First-principles data

## Al2RuPd [Fm-3m, no. 225]
r2SCAN results
atomic volume: 13.5 Å^3/atom

## AuInS2 [R-3m, no. 166]
PBEsol on HSE06 bands + SOC results
direction-averaged μe at 300 K: 291.3 cm² V⁻¹ s⁻¹
mobility of electrons within the basal plane at T = 300 K: 213.5 cm² V⁻¹ s⁻¹
electron mobility along the c axis at 300 K: 446.8 cm² V⁻¹ s⁻¹
electron mobility μe in the loading direction at T = 300 K: 446.8 cm² V⁻¹ s⁻¹
average electron mobility perpendicular to the stress at 300 K: 213.5 cm² V⁻¹ s⁻¹
μh (300 K, directional average): 30.07 cm² V⁻¹ s⁻¹

## HHgCl3 [P-1, no. 2], under 1.5 GPa
r²SCAN+D3(BJ) results
lowest q = 0 optical phonon frequency ν_opt (minus sign if imaginary): 21.34 cm^-1

## SrMo2Si2C [P4/mmm], +1.2% shear strain between [100] and [001]
r2SCAN results
D(E) averaged from about 0.2 eV below to about 0.2 eV above EF: 0.418 states/eV per atom
energy relative to the unstrained structure: 0.681 meV per atom
σ_shear: 1.096 GPa

## PdMn7 [Fm-3m, no. 225], -3% biaxial strain parallel to (001)
HSE06 results
remark: doubtful: the cells may be in different spin or electronic states, so their differences needn't come from the stated change
total magnetic moment per atom: 1.18 Bohr magnetons per atom

## NiIr5 [P-6m2], on the lattice of NiCu5
r2SCAN results
calculated Eg: 0.00 eV

## TiSi2-type titanium digermanide
LAK results
D(E) averaged from about 0.2 eV below to about 0.2 eV above EF: 0.329 states/eV per atom

## titanium nitride bromide [R-3m, no. 166], uniaxial strain ε = -3% along [11-20]
rVV10 results
energy relative to the unstrained structure: 6.257 meV per atom
tension-positive uniaxial stress: -4.106 GPa

## Cs2SnP2 [Ibam, no. 72]
MACE-MPA-0+D3(BJ) (machine-learned potential) results
lowest q = 0 optical phonon frequency ν_opt (minus sign if imaginary): 38.61 cm^-1

## GaPSiTe [P3m1, no. 156]
r²SCAN+D3(BJ) results
CBM effective mass: 0.28 m0

## RbLiI2O6 [Pm, no. 6]
MS0 results
CBM effective mass: 0.77 m0

## HgZnCdSe3 [Cc, no. 9]
HSE06 results
calculated Eg: 1.10 eV